Simulation summary

Hf4C3N (Pm-3m)
functional: CHGNet 0.3.0 (machine-learned potential)
G$_{VRH}$: 88.97 GPa
polycrystalline Young's modulus (Hill): 240.8 GPa
mixing enthalpy with respect to Fm-3m HfC and Fm-3m HfN: -55.20 meV atom⁻¹
VRH Poisson's ratio: 0.353
longitudinal sound speed in the polycrystalline material: 5.517 km/s
S-wave velocity of the polycrystalline material: 2.629 km/s

Ta$_4$ScLuY$_2$O$_{16}$ (No. 5)
functional: MACE-MPA-0 (machine-learned potential)
G$_{VRH}$: 64.06 GPa
polycrystalline Young's modulus (Hill): 169.2 GPa
largest normal-mode wavenumber at the simulation cell's Brillouin-zone center: 796.1 cm^-1
mixing enthalpy with respect to C2 YScTa$_2$O$_8$ and C2 YLuTa$_2$O$_8$: 1.308 meV atom⁻¹
VRH Poisson's ratio: 0.321
longitudinal sound speed in the polycrystalline material: 5.563 km/s

ordered Cd$_{0.6}$Zn$_{0.4}$Te (No. 44)
functional: PET-OMat-S (machine-learned potential)
G$_{VRH}$: 16.32 GPa
polycrystalline Young's modulus (Hill): 42.69 GPa
VRH Poisson's ratio: 0.308

diamond-cubic Ge
functional: PET-OMAD-S (machine-learned potential)
G$_{VRH}$: 39.44 GPa
polycrystalline Young's modulus (Hill): 97.98 GPa
second-order elastic constant C$_{11}$: 101.7 GPa
second-order elastic constant C$_{12}$: 44.12 GPa
second-order elastic constant C$_{44}$: 48.73 GPa
VRH Poisson's ratio: 0.242
observed: shear modulus = 53.82 GPa (298 K, quasi-isotropic), Young's modulus = 131.6 GPa (isotropic aggregate from single-crystal elastic constants), C11 = 128.53 GPa (single crystal, 293 K, high purity), C12 = 48.26 GPa, C44 = 66.66 GPa (single crystal, 298 K), Poisson's ratio = 0.28

ordered AlAs$_{0.25}$P$_{0.75}$ (No. 215)
functional: PET-OMAD-S+D3(BJ) (machine-learned potential)
G$_{VRH}$: 40.17 GPa
polycrystalline Young's modulus (Hill): 103.8 GPa
largest normal-mode wavenumber at the simulation cell's Brillouin-zone center: 434.4 cm^-1
mixing enthalpy with respect to F-43m AlAs and F-43m AlP: 3.479 meV atom⁻¹
VRH Poisson's ratio: 0.292
empirically estimated Vickers hardness: 6.066 GPa

Cd3HgSTeSe2 (#8)
functional: PET-OMat-S+D3(BJ) (machine-learned potential)
G$_{VRH}$: 13.20 GPa
polycrystalline Young's modulus (Hill): 36.15 GPa
largest normal-mode wavenumber at the simulation cell's Brillouin-zone center: 252.5 cm^-1
mixing enthalpy with respect to R3m Cd$_3$HgSTe$_3$ and R3m Cd$_3$HgSSe$_3$: 6.574 meV atom⁻¹
VRH Poisson's ratio: 0.369
longitudinal sound speed in the polycrystalline material: 3.241 km/s

TaAsP (C2/m)
functional: DFT (PBEsol)
G$_{VRH}$: 107.3 GPa
polycrystalline Young's modulus (Hill): 262.7 GPa
VRH Poisson's ratio: 0.224
longitudinal sound speed in the polycrystalline material: 5.639 km/s
S-wave velocity of the polycrystalline material: 3.364 km/s
Debye temperature derived from elastic moduli: 433.3 K

L12 Ag3Au (Pm-3m)
functional: EAM (force field)
G$_{VRH}$: 34.33 GPa
polycrystalline Young's modulus (Hill): 93.52 GPa
mixing energy relative to Au and Ag in the Fm-3m structure: 10.36 meV atom⁻¹